First-principles data

PBEsol on r²SCAN+rVV10 geometries predicts that a coherent, periodic (111) multilayer of perovskite-phase BaTiO3 and BaSnO3 (1 and 1 cation planes in turn, stress-free, space group Fm-3m, pseudocubic axes a ≤ b ≤ c) (remark: not checked against measurements) has a mean Ba Born charge Z* parallel to a of 2.79 e, an average Born dynamical charge of Ba along b of 2.79 e, a site-averaged BEC of Ba along c of 2.79 e, a mean Sn Born charge Z* parallel to a of 5.28 e, an average Born dynamical charge of Sn along b of 5.28 e and a site-averaged BEC of Sn along c of 5.28 e.